DFT results

r2SCAN run on a-InGaZnO4 (cooling rate 3 K/ps), In atom (bonded to 5 O; 3.86 Å from the defect) at an O vacancy (charge +2; the missing O was bonded to 1 In, 1 Ga and 2 Zn; nearest metals Zn at 1.8 Å, Zn at 1.8 Å, Ga at 2.7 Å, In at 3.0 Å and Zn at 3.0 Å) (remark: such values missed their lab check, which had only other elements; a learned potential made the glass; includes a lasting rearrangement of the glass) finished: QCC C_Q for In-115 = 159 MHz, η_Q = 0.09